Formula; Symmetry; Functional; Remark; Energy of mixing from Zn2Sn2PSb3 and Zn2Sn2PBi3 in the C2 structure [meV/atom]
monoclinic Zn2Sn2PBiSb2; C2, no. 5; vdW-DF3-opt1; doubtful: it includes the strain energy of another functional's geometry; -2.146
triclinic Zn2Sn2PBi2Sb; P1, no. 1; HSE; doubtful: it includes the strain energy of another functional's geometry; -0.543